Computed values

cubic Yb₃InO (Pm3̄m) | revTPSS | heat of formation -1.49 eV per atom
rhombohedral LiAc₂TaO₆ (R3̄) | PBE0 | heat of formation -3.23 eV per atom
monoclinic Zn₂Ti₅O₁₂ (C2/m) | r²SCAN | heat of formation -2.96 eV per atom
CsCl-type OsSi | r²SCAN | heat of formation -0.34 eV per atom; vs measured: OsSi (P213): formation enthalpy -65.2 kJ/mol (298 K)